{"compound": "antipolar orthorhombic Pbca ZrO2 with a beryllium cation fraction of 3.12% and a compensating oxygen-vacancy concentration of 1.56% of O sites", "system": "epitaxially strained to the (111) plane of the polar phase at 0% biaxial strain, in its own lowest-energy orientation, single Zr31BeO63 SQS", "method": "HSE06 on r2SCAN+rVV10 geometries", "remark": "not checked against measurements", "calculated bandgap energy (counting any defect levels) [eV]": 5.32}
{"compound": "Pca2₁ HfO2 with 12.5% Y on cation sites, compensated by vacancies on 3.12% of O sites", "system": "epitaxially strained to the (001) plane of the polar phase at -2% biaxial strain, in its own lowest-energy orientation, single Hf28Y4O62 SQS", "method": "HSE06 on r2SCAN+rVV10 geometries", "remark": "not checked against measurements", "calculated bandgap energy (counting any defect levels) [eV]": 5.42}
{"compound": "polar orthorhombic (Pca21) Hf0.5Zr0.5O2 with Ti on 12.5% of the cation sites", "system": "(111) film at -2% biaxial strain, one quasi-random Hf14Zr14Ti4O64 cell", "method": "HSE06 on r2SCAN+rVV10 geometries", "remark": "not checked against measurements", "calculated bandgap energy (counting any defect levels) [eV]": 4.71}
{"compound": "wurtzite-type GaN with calcium substituted on 16.7% and zirconium on 16.7% of the cation sites", "system": "(0001) film, -2% biaxial strain, one Ga32Ca8Zr8N48 SQS", "method": "LDA", "remark": "the same calculation in HSE06 missed its lab check", "calculated bandgap energy (counting any defect levels) [eV]": 1.52}
{"compound": "layered hexagonal polymorph of BeO with its layers kept planar", "system": "unstrained", "method": "r2SCAN+rVV10", "remark": "the same calculation in HSE06 missed its lab check", "calculated bandgap energy [eV]": 6.77}
{"compound": "wurtzite Al0.67Sc0.33N with Si on 4.17% of the cation sites and C on 4.17% of the anion sites", "system": "zero stress, one Al30Sc16Si2C2N46 special quasirandom structure (SQS)", "method": "HSE06 on r2SCAN+rVV10 geometries", "remark": "this method missed its lab check", "calculated bandgap energy (counting any defect levels) [eV]": 3.34}
{"compound": "zinc blende AlN with In on 8.33% of the cation sites and La on 8.33% of the cation sites", "system": "stress-free, one quasi-random Al40In4La4N48 cell", "method": "HSE06 on r2SCAN+rVV10 geometries", "remark": "this method missed its lab check", "calculated bandgap energy (counting any defect levels) [eV]": 3.52}
{"compound": "Li-doped wurtzite ZnO with 4.17% cation substitution and compensating O vacancies on 2.08% of O sites", "system": "zero stress, one Zn46Li2O47 special quasirandom structure (SQS)", "method": "HSE06", "remark": "this method missed its lab check", "calculated bandgap energy (counting any defect levels) [eV]": 2.50}